Computed values

Compound	Symmetry	Method	N(E) within ~0.2 eV of E<sub>F</sub> [states/eV per atom]
Zr3S4Te2	P-3m1	LDA+SOC	0.272